Computed values

SbB3N4 [P-6m2], lattice parameters set to AlB3N4 values; rev-vdW-DF2; DOS near EF (about ±0.2 eV) 0.097 states/eV per atom